DFT results

Within r2SCAN+rVV10, monoclinic Br₂Ca₃Si in C2/m is found to have a net spin moment of 0.00 Bohr magnetons per atom.
Mn2FeB2 in Cmmm was studied in r2SCAN, where its enthalpy of formation equals -0.31 eV per atom.
tetragonal AuF₄K in I4/mcm was studied in G0W0 for the filled bands (from r2SCAN, with r2SCAN's spin-orbit coupling), where its computed fundamental band gap from G₀W₀ equals 6.82 eV, its computed G0W0 band gap minus upper valence band width equals 1.26 eV, its G0W0 upper valence band width equals 5.55 eV, its computed excess of Eg over the outer-core-to-VBM energy separation at the G0W0 level equals -4.49 eV, its depth of the outermost core band below the VBM (G0W0) equals 11.31 eV and its energy gap above the outermost core band equals 5.75 eV.
Within HSE06, tetragonal AsCl₅Rb₂ in I4mm is found to have a computed lowest direct bandgap of 4.35 eV.
Within r2SCAN, rhombohedral As₂SeTe₂ in R3̄m is found to have an atomic volume of 27.8 Å³/atom.
Sr2InOsO6 in P21/c was studied in r2SCAN, where its atomic volume equals 13.1 Å³/atom.
Within r2SCAN, KSi2O3N in P6322 is found to have a shear modulus of 54 GPa and a Young's modulus E of 131 GPa.
Within r2SCAN, orthorhombic B₃FeMn in Cmcm is found to have a shear modulus of 171 GPa and a Young's modulus E of 409 GPa.
C15 Co₂Ta in Fd3̄m was studied in r2SCAN, where its shear modulus equals 101 GPa and its Young's modulus E equals 264 GPa.
tetragonal AlBi₂In in I4̄2d was studied in r2SCAN+rVV10, where its enthalpy of formation equals -0.01 eV per atom.
The (213) surface plane of tetragonal Cu₂LiPS₄ in I4̄2m was studied in r2SCAN, where its E_surf equals 0.49 J m-2.
Within the RPA on formation and cohesion (on r2SCAN's orbitals), orthorhombic Ir₂Si in Pnma is found to have an atomisation energy per atom within the random phase approximation (RPA) of 6.77 eV per atom and a ΔEf^RPA of -0.45 eV per atom.
Within r2SCAN+rVV10, tetragonal Hf₃O₈Zr in I4̄2m is found to have an atomic volume of 11.0 Å³/atom.
The (310) surface plane of tetragonal B₄Ir₄Sr in P4₂/n was studied in r2SCAN, where its E_surf equals 1.67 J m-2.
trigonal CrF₆MnNa in P321 was studied in r2SCAN+U, where its enthalpy of formation equals -3.05 eV per atom.
Within r2SCAN, orthorhombic MoTiZr in Imma is found to have an enthalpy of formation of -0.07 eV per atom.
NaTi2O4 in Pnma was studied in r2SCAN (remark: the magnetic order is undecided), where its maximum local magnetic moment equals 0.36 μB, its magnetization equals 0.16 T, its absolute DOS spin polarization at EF equals 100 % and its ferromagnetic stabilization energy relative to the lowest competing magnetic order equals 3 meV per magnetic atom.
cubic AgRh₂S₄ in Fd3̄m was studied in r2SCAN, where its bulk modulus K equals 108 GPa.
LiCl in P63mc was studied in the RPA on formation and cohesion (on r2SCAN's orbitals), where its atomisation energy per atom within the random phase approximation (RPA) equals 3.39 eV per atom and its ΔEf^RPA equals -2.09 eV per atom. Experiment gives LiCl (Fm-3m) a cohesive energy of 689.66 kJ/mol, or 3.5739 eV per atom (standard enthalpy of atomisation at 298 K). Experiment gives LiCl (cubic, Fm-3m) a formation enthalpy of -408.8 kJ/mol (298 K).
Within r2SCAN+rVV10, the (110) surface plane of orthorhombic AlCuSeTe in I2₁2₁2₁ is found to have an E_surf of 0.53 J m-2.
rock-salt BaTe in Fm3̄m was studied in r2SCAN+rVV10, where its bulk modulus K equals 32 GPa. Experiment gives it a bulk modulus of 29.4 GPa (high-pressure x-ray diffraction).
Within PBEsol, TiZn₂ Laves phase is found to have a maximum local magnetic moment of 0.85 μB, a magnetization of 0.30 T, an absolute DOS spin polarization at EF of 39 % and a ferromagnetic stabilization energy relative to the lowest competing magnetic order of 23 meV per magnetic atom.
rhombohedral Bi₂S₂Se in R3̄m was studied in HSE06, where its computed band gap Eg equals 1.22 eV.
LaZnPO in P4/nmm was studied in HSE06, where its computed band gap Eg equals 1.48 eV. When it is measured, the band gap is 1.5 eV (approximate).
orthorhombic CuSiTi in Pnma was studied in r2SCAN, where its atomic volume equals 13.6 Å³/atom.
Within r2SCAN, the (112̄0) surface plane of rhombohedral Be₂SeTe in R3m is found to have an ionisation energy of 5.60 eV.
The O vacancy in double perovskite Ba₂MgO₆W was studied in r2SCAN, against HSE06's band edges, where its donor level below the CBM equals 0.30 eV and its depth of the defect's deepest level from the nearer band edge equals 1.03 eV.
Within r2SCAN, tetragonal AgAlCd₂Te₄ in I4̄2m is found to have a bulk modulus K of 43 GPa.
Fe13Si2 in P-1 was studied in r2SCAN+DMFT at 600 K with a fixed double counting, where its DMFT magnetic-ion character of the band-edge states (lesser of the two edge values, 0 if there is no gap or a broad band defines it) equals 0.00 % and its DMFT lasting moment m averaged over the Fe sites equals 1.51 μB.
trigonal N₂PU₂ in P3̄m1 was studied in r2SCAN, where its atomic volume equals 16.5 Å³/atom.
Within r2SCAN, the (112) surface plane of tetragonal Fe₁₃Rh₃ in P4/mmm is found to have an E_surf of 2.56 J m-2.
Within diffusion Monte Carlo on cohesion (with LDA's fixed nodes, against r2SCAN), monoclinic AlNaP in C2/m is found to have a DMC correction to the cohesive energy of -0.04 eV per atom.